Computed values

Task: estimate the r2SCAN meta-GGA result for an antimony substitutional complexed with nitrogen at an interstitial site in elemental silicon (Si) (charge 0) (remark: such values missed their lab check; one k-point can split like atoms by about 0.3 eV; the frozen core may make Si's shifts 10 to 20% too large).
Answer: initial-state Si 2p binding-energy shift from the perfect crystal (one atom 0.9 Å from the defect's centre) 0.35 eV, initial-state Si 2p binding-energy shift from the perfect crystal (one atom 1.8 Å from the defect's centre) -0.24 eV, initial-state Si 2p binding-energy shift from the perfect crystal (mean over 2 atoms 2.8 Å from the defect's centre) -0.06 eV, initial-state Si 2p binding-energy shift from the perfect crystal (mean over 2 atoms 3.4 Å from the defect's centre) -0.19 eV, initial-state Si 2p binding-energy shift from the perfect crystal (mean over 2 atoms 3.6 Å from the defect's centre) 0.24 eV and initial-state Si 2p binding-energy shift from the perfect crystal (one atom 3.9 Å from the defect's centre) 0.01 eV